Task: estimate the BLYP result for the (110) surface of FeRhPd [P4/nmm] (5.7 Å film).
Answer: density of states within about 0.2 eV of the Fermi energy 1.148 states/eV per atom, spin polarization near E_F -10.86 % and largest on-site spin moment 3.106 μ_B

Q: What does DFT-r2SCAN give for monoclinic YLu3As2SbBi [Pm]?
A: The formation energy from the elements is -1.40 eV per atom.

Task: estimate the DFT-PBEsol result for an antimony-for-sulfur substitution (site 1 of 2) in a sheet of ZrS2Br2 (25% Sb doping) (remark: doubtful).
Answer: EA 5.21 eV

Q: What does DFT-PBEsol give for a neutral niobium antisite on the tungsten site in tetragonal ordered NbW0.5Mo0.5 [P4/mmm] (32-atom supercell, referenced to the pure elements)?
A: The E_f is 0.04 eV.

Task: estimate the HISS result for a bismuth-for-selenium substitution in orthorhombic Hf2N2Se [Immm] (1 of 5 replaced).
Answer: theoretical max. energy gap near E_F 1.221 eV, theoretical E_gap (HOMO-LUMO) 1.221 eV, total magnetic moment per cell 1 μ_B and largest on-site spin moment 0.376 μ_B

Task: estimate the DFT-r2SCAN result for the (100) surface of tetragonal Ca-Mg-Cu compound CaMgCu [P4/nmm] (16.9 Å thick layer).
Answer: workfunction 3.08 eV

Q: What does PBEsol+D3 give for a neutral gallium vacancy (site 3 of 6) in triclinic Ga6AlSb7 (gallium aluminum antimonide) [P1] (28-atom supercell, referenced to the pure elements) (remark: doubtful: it includes the strain energy of another functional's geometry)?
A: The E_f is 2.20 eV.

Q: What does DFT-r2SCAN give for rhombohedral La5NS4 [R-3m]?
A: The theoretical electronic band gap is 0.00 eV.

Q: What does PET-OMat-S (machine-learned potential) give for tetragonal Co-Ru-Ni-Ga compound Co3RuNi2Ga6 [I4mm]?
A: The Hill shear modulus is 57.96 GPa, the modulus of elasticity (Hill average) is 155.7 GPa, the Γ-point frequency of the computational cell's topmost phonon branch is 258.1 cm-1, the isotropic Poisson ratio (VRH) is 0.343, the v_L (polycrystal) is 5.189 km s⁻¹ and the S-wave velocity of the polycrystalline material is 2.534 km s⁻¹.

Q: What does BEEF-vdW give for a neutral molybdenum vacancy (site 1 of 4) in tetragonal Ta-Mo compound TaMo7 [P4/mmm] (32-atom supercell)?
A: The density of states within about 0.4 eV of the Fermi energy is 0.663 states/eV per atom.

Q: What does DFT-HSE06 give for a film with its surfaces parallel to the (11-20) planes of ordered In0.5Ga0.5P0.75As0.25 (slab thickness of about 10 Å, indexed in the ordered cell, As atoms nearest the surface replaced with N)?
A: The E_vac − E_VBM is 5.54 eV.

Task: estimate the DFT (LDA) result for a neutral W-on-Mo antisite (next to 6 Se) in WMo3Se7Te [Pm] (24-atom cell, from the pure elements) (remark: doubtful: it includes the strain energy of another functional's geometry).
Answer: E_f 0.38 eV

Q: What does AM05 give for orthorhombic InGa2As3 (indium gallium arsenide) [Pmm2]?
A: The theoretical E_gap (HOMO-LUMO) is 0.092 eV.

Q: What does DFT-PBEsol give for a neutral titanium vacancy (site 2 of 2) in rhombohedral Ti2AlN (titanium aluminum nitride) [R3m] (28-atom supercell, referenced to the pure elements)?
A: The E_f is 3.70 eV.

Task: estimate the DFT-PBEsol result for hexagonal Yb-Hg compound YbHg3 [P63/mmc].
Answer: volume per atom 22.7 A^3/atom

Q: What does HSE06+D3 give for WMo2S4Te2 [Cm]?
A: The theoretical electronic band gap is 1.34 eV.